PET-OMAD-S (machine-learned potential) run on ZrNb2V3N6 in P3m1, +2% uniaxial strain along [0001] finished: total energy per atom referenced to zero strain = 5.843 meV per atom, uniaxial stress σ (positive in tension) = 9.872 GPa
MACE-MPA-0 (machine-learned potential) run on Fe3PtNi8 in Pmmm, orthorhombic, -3% biaxial strain in the (001) plane finished: total energy per atom referenced to zero strain = 22.34 meV per atom, average in-plane normal stress (+ tensile, − compressive) = -10.98 GPa
RPBE run on wurtzite GaN, +1.5% uniaxial strain along [11-20] finished: total energy per atom referenced to zero strain = 2.067 meV per atom, uniaxial stress σ (positive in tension) = 3.879 GPa
r²SCAN+D3(BJ) run on K2ClBr in R-3m, rhombohedral, +1% biaxial strain in the (0001) plane, other dimensions held finished: total energy per atom referenced to zero strain = 0.593 meV per atom, average in-plane normal stress (+ tensile, − compressive) = 0.400 GPa
PET-OMat-S (machine-learned potential) run on Hf2ZrMoN4 in P3m1, trigonal, +1% biaxial strain in the (0001) plane finished: total energy per atom referenced to zero strain = 2.522 meV per atom, average in-plane normal stress (+ tensile, − compressive) = 3.377 GPa
PBEsol run on Sc2ZnSiO6 in P21/c, +1.5% shear strain between [100] and [010] finished: total energy per atom referenced to zero strain = 0.560 meV per atom, shear stress = 1.259 GPa
MACE-MPA-0 (machine-learned potential) run on HfZrTiN3 in P3m1, trigonal, +1.6% biaxial strain in the (0001) plane finished: total energy per atom referenced to zero strain = 7.867 meV per atom, average in-plane normal stress (+ tensile, − compressive) = 6.943 GPa
PBE run on zinc-blende GeC in F-43m, cubic, +1% biaxial strain in the (001) plane finished: total energy per atom referenced to zero strain = 2.530 meV per atom, average in-plane normal stress (+ tensile, − compressive) = 3.344 GPa
PET-MAD-S 1.6+D3(BJ) (machine-learned potential) run on In5PAs4 in I-4, -3% uniaxial strain along [100] finished: total energy per atom referenced to zero strain = 3.625 meV per atom, uniaxial stress σ (positive in tension) = -1.409 GPa
PBE run on Li2TaNbO6 in R3, rhombohedral, +1.2% biaxial strain in the (0001) plane finished: total energy per atom referenced to zero strain = 1.759 meV per atom, average in-plane normal stress (+ tensile, − compressive) = 2.483 GPa
SevenNet-0 (machine-learned potential) run on W3Mo2C5 in Cm, +1.5% biaxial strain in the (100) plane finished: total energy per atom referenced to zero strain = 7.726 meV per atom, average in-plane normal stress (+ tensile, − compressive) = 7.676 GPa
CHGNet 0.3.0 (machine-learned potential) run on zinc-blende InP in F-43m, -1.5% biaxial strain in the (001) plane finished: total energy per atom referenced to zero strain = 1.477 meV per atom, average in-plane normal stress (+ tensile, − compressive) = -0.475 GPa
SCAN run on Hf3TiO8 in P2/m, +1% biaxial strain in the (100) plane finished: total energy per atom referenced to zero strain = 2.287 meV per atom, average in-plane normal stress (+ tensile, − compressive) = 3.303 GPa
PBEsol run on Ga3AlP4 in Amm2, orthorhombic, +0.75% biaxial strain in the (001) plane finished: total energy per atom referenced to zero strain = 0.868 meV per atom, average in-plane normal stress (+ tensile, − compressive) = 0.997 GPa
PBEsol run on Y2Sc2AlInN6 in P2/m, monoclinic, -4.5% biaxial strain in the (001) plane finished: total energy per atom referenced to zero strain = 73.58 meV per atom, average in-plane normal stress (+ tensile, − compressive) = -22.95 GPa
PET-OMAD-S (machine-learned potential) run on Pb2SSe in Pmm2, orthorhombic, +1% uniaxial strain along [010], other dimensions held (remark: doubtful) finished: total energy per atom referenced to zero strain = 1.044 meV per atom, uniaxial stress σ (positive in tension) = 1.196 GPa
PBEsol run on W3S5Te, 2D form, +1.5% biaxial strain in its plane finished: total energy per atom referenced to zero strain = 6.452 meV per atom, avg. in-plane σ2D (tension > 0) = 2.402 N/m
CHGNet 0.3.0 (machine-learned potential) run on TiNb3O8 in Immm, orthorhombic, -2% biaxial strain in the (001) plane finished: total energy per atom referenced to zero strain = 10.80 meV per atom, average in-plane normal stress (+ tensile, − compressive) = -8.424 GPa
GFN1-xTB (tight binding) run on rock-salt PbTe in Fm-3m, cubic, +1% uniaxial strain along [001] finished: total energy per atom referenced to zero strain = 2.936 meV per atom, uniaxial stress σ (positive in tension) = 3.037 GPa
rigid-ion Morse (force field) run on MgCo3O4 in P2/m, monoclinic, -3.6% uniaxial strain along [010] (remark: doubtful) finished: total energy per atom referenced to zero strain = 10.40 meV per atom, uniaxial stress σ (positive in tension) = -9.960 GPa
PET-OMAD-S (machine-learned potential) run on 2H-CuGaO2 in P63/mmc, hexagonal, -0.5% biaxial strain in the (0001) plane finished: total energy per atom referenced to zero strain = 0.471 meV per atom, average in-plane normal stress (+ tensile, − compressive) = -1.413 GPa
PET-OMat-S (machine-learned potential) run on Ge3Si3N8 in P-6, -1.5% uniaxial strain along [1-100] finished: total energy per atom referenced to zero strain = 2.117 meV per atom, uniaxial stress σ (positive in tension) = -3.804 GPa
MACE-MPA-0+D3(BJ) (machine-learned potential) run on W2S3Te in Imm2, orthorhombic, +2.4% biaxial strain in the (010) plane finished: total energy per atom referenced to zero strain = 15.03 meV per atom, average in-plane normal stress (+ tensile, − compressive) = 4.994 GPa
LDA run on SnGeGaSb3Te8 in Pm, monoclinic, +1.2% uniaxial strain along [010] (remark: doubtful) finished: total energy per atom referenced to zero strain = 0.634 meV per atom